compound	case	method	remark	cluster binding energy per atom vs. separated adatoms on the surface (positive = bound) [eV]	Eb/n relative to isolated gas-phase atoms (positive = bound) [eV]	binding energy relative to separate adsorbed clusters of 2 and 2 atoms (positive if bound) [eV]
In_4 on single-layer MoTe2	lowest form found, unreacted with the surface	HSE06+D3(BJ)//r2SCAN+rVV10	the same calculation in r2SCAN+rVV10 missed its lab check	0.16	1.91	0.66